DFT results

r2SCAN meta-GGA predicts that a (100)-oriented defect chalcopyrite CoGa₂S₄ surface has an ionization potential of 6.39 eV.